Simulation summary

WC gives CoAl4 (I4/mmm) a mean density of states in a window of roughly ±0.2 eV centred on EF of 0.432 states/eV per atom. DFT-HSE06 gives Ti3NbCN3 (Pmm2) a mean density of states in a window of roughly ±0.2 eV centred on EF of 0.307 states/eV per atom. DFT-r2SCAN predicts that TiP-type zirconium monoarsenide (at 2.5 GPa) has a mean density of states in a window of roughly ±0.2 eV centred on EF of 0.312 states/eV per atom. DFT-PBEsol predicts that CoAu2CuSn2 (Immm) (-1.5% uniaxial strain along [100]) (remark: not the ground state) has a mean density of states in a window of roughly ±0.2 eV centred on EF of 0.612 states/eV per atom, a spin polarization P close to the Fermi level of -31.80 %, a largest single-site spin moment (m_max) of 0.853 μ_B, a strain energy of 0.946 meV per atom and an applied uniaxial stress (σ > 0 for tension) of -1.099 GPa. DFT-HSE06 gives LaZrCo2Sn2 (P-3m1) a mean density of states in a window of roughly ±0.2 eV centred on EF of 0.491 states/eV per atom. DFT-HSE06 predicts that CrPb2 (P6222) (remark: not the ground state) has a mean density of states in a window of roughly ±0.2 eV centred on EF of 0.405 states/eV per atom, a spin polarization P close to the Fermi level of 6.92 % and a largest single-site spin moment (m_max) of 4.512 μ_B. DFT-HSE06 predicts that PdAuZn (Cm) (-2.25% biaxial strain in the (001) plane) has a mean density of states in a window of roughly ±0.2 eV centred on EF of 0.207 states/eV per atom, a strain energy of 11.26 meV per atom and a mean in-plane normal stress in the tension-positive convention of -4.838 GPa. r2SCAN-L gives W2RuNi (Pmm2) (remark: doubtful: the average over energy may be far from the value at the Fermi level itself, and can even change the other way) a mean density of states in a window of roughly ±0.2 eV centred on EF of 0.934 states/eV per atom. BEEF-vdW predicts that RbLiZnF6 (P312) (+1.5% uniaxial strain along [0001], other dimensions held) (remark: doubtful: the average over energy may be far from the value at the Fermi level itself, and can even change the other way) has a mean density of states in a window of roughly ±0.2 eV centred on EF of 1.730 states/eV per atom. r2SCAN+SOC predicts that VTiRh6 (P4/mmm) has a mean density of states in a window of roughly ±0.2 eV centred on EF of 0.630 states/eV per atom. DFT-r2SCAN predicts that BaSrAu2 (P4/mmm) has a mean density of states in a window of roughly ±0.2 eV centred on EF of 0.761 states/eV per atom, a direction-averaged Drude plasma frequency of 4.860 eV, an ab-plane unscreened plasma frequency of 4.830 eV, a Drude plasma energy ħω_p along the c axis of 4.921 eV, an orientation-averaged ρλ product of 13.73 10⁻¹⁶ Ω m² and a ρ0λ within the basal plane of 13.41 10⁻¹⁶ Ω m². DFT-PBEsol gives CaIrGe3 (I4mm) a mean density of states in a window of roughly ±0.2 eV centred on EF of 0.341 states/eV per atom, a Voigt–Reuss–Hill shear modulus of 36.38 GPa, an aggregate Young's modulus Y (VRH) of 97.22 GPa, a C11 of 151.7 GPa, a C12 of 57.30 GPa and a C13 of 78.66 GPa. DFT-PBEsol predicts that HfPdZn2 (P4/mmm) has a mean density of states in a window of roughly ±0.2 eV centred on EF of 0.581 states/eV per atom, an average vF of 5.423 10⁵ m/s, a direction-averaged Drude plasma frequency of 6.103 eV, an ab-plane unscreened plasma frequency of 6.924 eV, an orientation-averaged ρλ product of 8.616 10⁻¹⁶ Ω m² and a ρ0λ within the basal plane of 6.647 10⁻¹⁶ Ω m². DFT-r2SCAN gives LaPt2Ge2 (I4/mmm) (on the lattice of LaNi2Ge2) a mean density of states in a window of roughly ±0.2 eV centred on EF of 0.592 states/eV per atom, a direction-averaged Drude plasma frequency of 5.121 eV, an ab-plane unscreened plasma frequency of 4.534 eV, a Drude plasma energy ħω_p along the c axis of 6.128 eV, an orientation-averaged ρλ product of 11.15 10⁻¹⁶ Ω m² and a ρ0λ within the basal plane of 12.71 10⁻¹⁶ Ω m². SOGGA predicts that IrAgIn2 (Pmmm) has a mean density of states in a window of roughly ±0.2 eV centred on EF of 0.340 states/eV per atom and an average vF of 7.684 10⁵ m/s. HISS+SOC gives MgLaZnIn2 (I-4m2) a mean density of states in a window of roughly ±0.2 eV centred on EF of 0.219 states/eV per atom. DFT-HSE06 gives Mg3Lu (Fm-3m) a mean density of states in a window of roughly ±0.2 eV centred on EF of 0.396 states/eV per atom and an average vF of 8.662 10⁵ m/s. LDA (VWN) predicts that Mg2NiAu3 (R-3m) has a mean density of states in a window of roughly ±0.2 eV centred on EF of 0.485 states/eV per atom. SG4 gives ScAlSn (I4/mmm) a mean density of states in a window of roughly ±0.2 eV centred on EF of 0.468 states/eV per atom. rVV10 predicts that HfPtNiSi2 (I-4m2) has a mean density of states in a window of roughly ±0.2 eV centred on EF of 0.639 states/eV per atom. rev-vdW-DF2 gives Ir2CdAl (P4/mmm) a mean density of states in a window of roughly ±0.2 eV centred on EF of 0.436 states/eV per atom, an average vF of 5.943 10⁵ m/s, a Voigt–Reuss–Hill shear modulus of 73.78 GPa, an aggregate Young's modulus Y (VRH) of 195.8 GPa, a C11 of 287.4 GPa and a C12 of 122.3 GPa. DFT-HSE06 predicts that MgYAu2Hg2 (P-3m1) has a mean density of states in a window of roughly ±0.2 eV centred on EF of 0.384 states/eV per atom. DFT-r2SCAN gives BaNi3Cu2 (P6/mmm) a mean density of states in a window of roughly ±0.2 eV centred on EF of 0.843 states/eV per atom, a direction-averaged Drude plasma frequency of 2.724 eV, an ab-plane unscreened plasma frequency of 2.623 eV, a Drude plasma energy ħω_p along the c axis of 2.914 eV, an orientation-averaged ρλ product of 19.90 10⁻¹⁶ Ω m² and a ρ0λ within the basal plane of 18.84 10⁻¹⁶ Ω m². DFT (LDA) gives SnGe (P-6m2) a mean density of states in a window of roughly ±0.2 eV centred on EF of 0.053 states/eV per atom. DFT-PBEsol predicts that HfSiCSn (P3m1) (on the lattice of GeSiCSn) has a mean density of states in a window of roughly ±0.2 eV centred on EF of 0.173 states/eV per atom and an average vF of 5.973 10⁵ m/s. DFT-HSE06 gives La3C2 (P-3m1) a mean density of states in a window of roughly ±0.2 eV centred on EF of 0.314 states/eV per atom. HISS gives Al5N4As (Imm2) a mean density of states in a window of roughly ±0.2 eV centred on EF of 0.083 states/eV per atom. vdW-DF2 gives MnPd (Cmmm) (remark: not the ground state) a mean density of states in a window of roughly ±0.2 eV centred on EF of 0.556 states/eV per atom, a spin polarization P close to the Fermi level of -37.35 % and a largest single-site spin moment (m_max) of 3.691 μ_B. In the lab, MnPd (CuAuI type, P4/mmm) shows an ordered moment of 4.4 μB (for Mn, 298 K, neutron diffraction). DFT (LDA) gives Ga3Al2N4P (R3m) (+1% biaxial strain in the (10-10) plane) a mean density of states in a window of roughly ±0.2 eV centred on EF of 0.063 states/eV per atom. AM05 predicts that B2 RhZr has a mean density of states in a window of roughly ±0.2 eV centred on EF of 0.926 states/eV per atom and an average vF of 5.637 10⁵ m/s. DFT (LDA) gives SrCa2LaNi (P4/mmm) a mean density of states in a window of roughly ±0.2 eV centred on EF of 0.794 states/eV per atom. r2SCAN+D3(BJ)-ATM gives MoPdGeSi (Pmn21) a mean density of states in a window of roughly ±0.2 eV centred on EF of 0.642 states/eV per atom.